Simulation summary

Formula, Symmetry, System, Theory, Remark, Result
Pd2Al3, P-3m1, "D5₁₃ structure, uniaxial tension along [2-1-10], all other stress components relaxed", r²SCAN, past the first instability in r2SCAN, length of the most stretched Pd–Al bond at 15% tensile strain 2.809 angstrom; length of the most stretched Pd–Al bond at 17.5% tensile strain 2.853 angstrom; length of the most stretched Pd–Al bond at 20% tensile strain 2.897 angstrom; length of the most stretched Pd–Al bond at 22.5% tensile strain 2.942 angstrom; length of the most stretched Pd–Al bond at 25% tensile strain 2.988 angstrom; length of the most stretched Pd–Al bond at 27.5% tensile strain 3.033 angstrom
fully passivated Ge(100)-2×1 with one OH on each dimer atom along one side of the row and one H on each along the other, -, "band of the torsion of CH3 bonded to N (mixed with the skeletal bend at Hf bonded to three N and O; 2 modes per cell) at the reacting site after the step O-H* + Hf(NMe2)4 → O-Hf(NMe2)3* + HNMe2, supercell cross-section 1.3 nm²", rev-vdW-DF2, not checked against measurements; the product may have lower forms, "integrated IR absorption intensity per cell, polarised along the surface normal 0.1 km/mol"
V_As+N near the interface of Al2O3 and As-terminated GaAs(001), -, "0.7 Å below the upper Al2O3/As-terminated GaAs(001) interface (interface 1), in the GaAs", r²SCAN, one site in one model; one charge is only metastable; the same calculation in HSE06 missed its lab check, (+1/0) charge transition level above the VBM of GaAs -0.26 eV
Cu self-diffusion along the coincidence interface of Cu(111) with Ti-terminated TiN(111), -, "matched at 4:3 surface cells, rotated by 30°, TiN strained by -2.4% and -2.4%", r²SCAN, this method missed its lab check; an idealized interface, Cu vacancy formation energy 1.04 eV; E^f_SIA (Cu) 1.69 eV
amorphous In-Ga-Zn-O (In:Ga:Zn = 1:1:2), -, "O atom (bonded to 1 Ga and 3 Zn; 2.45 Å from the defect) at an O vacancy holding one H (charge +1; as H on metal; the missing O was bonded to 1 Ga and 3 Zn; nearest metals Zn at 1.8 Å, Zn at 1.8 Å, Zn at 2.2 Å, Ga at 2.7 Å and Zn at 3.3 Å)", HSE06 on r2SCAN geometries, such values missed their lab check; a learned potential made the glass, C_Q (e²qQ/h) of ¹⁷O -2.07 MHz
α-cristobalite SiO2(101) with 4.9 single silanols per nm², -, "band of the symmetric C-H stretch of CH3 bonded to Al (4 modes per cell) at the reacting site after the step O-SiMe3* + Al2Me6 → O-Al2Me5* + SiMe4 (earlier: SiMe3(NMe2) binds at O-H and loses NMe2 as HNMe2), 1.6 nm² cell", r2SCAN+rVV10, the product may have lower forms, mean length of the bonds involved in the stretch 1.097 angstrom; Cartesian interatomic force constant along the bond 29.5 eV/Å²
clean Cu(100) surface, -, "O atom (bonded to H and O, and to Cu of the surface; one of 2 alike) of intact adsorbed H2O2, at a coverage of 0.99/nm²", r2SCAN on r2SCAN+rVV10 geometries, "at best metastable, as a reacted form is lower", "ground-state QTAIM charge of O -0.68 e; QTAIM charge of O in the presence of the core hole, including the hole's charge -0.64 e; increase in the adsorbate's Bader electron population with the core hole (an overestimate of the charge transfer) 1.01"
hydrogen-passivated Si0.5Ge0.5(100)-2×1 surface with a single H bonded to every dimer atom, -, "etch step Cl2(g) → Cl (on a further Si) + Cl (on the site's neighbour Si), with the surface's Si-Si parted, and Si-H formed (the first reaction of Cl2 near the Si-Si back bond of (*GeH)(*Si)2SiH), near the site: one Si that starts bonded to Si at 2.35, Ge at 2.38, Ge at 2.40 and Ge at 2.41 Å, 1.22 nm² cell", r2SCAN+rVV10, one random arrangement of the alloy, zero-point energy term ΔZPE in the reaction barrier from the adsorbed state -0.01 eV; ZPE(TS) − ZPE(separated reactants) -0.01 eV; zero-point energy correction to the adsorption energy prior to reaction 0 eV; change in zero-point energy from the separated reactants to the product 0.02 eV
Sb(N(CH3)2)3(g) + CH3OH(g) → Sb(N(CH3)2)2(CH3O)(g) + HN(CH3)2(g), -, -, ωB97X-D3(BJ), -, "Sb–N bond distance (reacting bond, first reactant) 2.01 angstrom; Sb-N Mayer BO (reacting bond, reactant 1) 0.89; q(Sb) (Hirshfeld, reactant 1) 0.45 e; reacting H-O bond distance in reactant 2 0.96 angstrom; Mayer bond order of the reacting H-O bond in the second reactant 0.98"
h-boron nitride, P6_3/mmc, "Si_{B}-Si_{B} associate, at the measured lattice, charge +1, spin 1/2, about C1 symmetry, nucleus: N with 1 B at 1.43 Å and 2 Si at 1.65 to 1.71 Å, 1.71 Å from the atom with the most spin", r2SCAN on HSE06 geometries, in a test radical the isotropic part was over 25% off the all-electron value, ¹⁴N isotropic hyperfine coupling constant 22.5 MHz; ¹⁴N dipolar HFCC A_dip (A∥ = A_iso + 2A_dip) 4.19 MHz
alpha-quartz GeO2, P3121, "Al on Ge's site next to P on Ge's site, charge +1, spin 1/2, about C1 symmetry, nucleus: Ge with 4 O at 1.73 to 1.75 Å, 3.99 Å from the atom with the most spin", PBEsol on HSE06 geometries, "HSE06, which gave the structure, may spread the hole too far; the isotropic part lacks core polarization", isotropic component of the germanium-73 hyperfine tensor 5.17 MHz; anisotropic ⁷³Ge hyperfine coupling constant b (A∥ = a + 2b) -0.09 MHz
"indium zinc oxide (amorphous, 1 In per 1 Zn)", -, "In atom (bonded to 6 O; 3.52 Å from the defect) at interstitial H (charge -1; as H on metal; nearest metals Zn at 1.7 Å, Zn at 1.7 Å, Zn at 2.1 Å, In at 3.4 Å and Zn at 3.5 Å)", r²SCAN, "not checked against measurements; a learned potential made the glass; usually not the lowest form at this charge; includes a lasting rearrangement of the glass; without the cell's charged background, about 0.2 eV higher per unit of positive charge; with the core hole its sign may differ", "initial-state In 1s core-level binding energy shift relative to the In average in the defect-free film 0.10 eV; initial-state contribution to the In 1s binding energy shift, referenced to the same atom with no defect present 0.20 eV"
reactant complex of the gas-phase abstraction Ir(Me-amd)(CO)2 + CH3 → Ir(CH3NC(CH2)NCH3)(CO)2 + CH4, -, "doublet; Me-amd: N,N'-dimethylacetamidinate", r2SCAN-D4//ωB97X-D3(BJ), not checked against measurements, "H_rel (298 K, separated reactants as zero) -6.1 kJ/mol"
CoSi2 (cobalt disilicide), Fm-3m, "one excess Ag atom, in a Co site, the original Co pushed off it", PBEsol + defect scattering theory, "not checked against measurements; less reliable, as a host atom has left its site", Δρ0/c in the dilute limit 15.6 μΩ cm per at.%
the reaction HCOOH* → HCOO* + H* on Ir(211) precovered with 1.6 hfac per nm², -, "1.82 nm² cell, hfac: hexafluoroacetylacetonate", harmonic transition-state theory on optB88-vdW//rev-vdW-DF2, the same calculation in rev-vdW-DF2 missed its lab check on clean surfaces' barriers; any barrier to entering the layer is left out, "common logarithm of the reaction probability per surface collision from the gas phase at 300 °C, layer blocking not included 0.0"
a free-standing (112) film of 8 cation layers cut from tetragonal (P42/nmc) HfO2, -, "indexed on a 3.6 × 3.6 × 5.2 Å cell, with 2 H2O taken up on each face per 36 Å² cell", one-shot HSE06 on r2SCAN+rVV10 orbitals and geometries, not checked against measurements; it may have no barrier to the lower form; only metastable, E_rel w.r.t. monoclinic P21/c bulk and H2O(g) at 0 K 171.6 meV per cation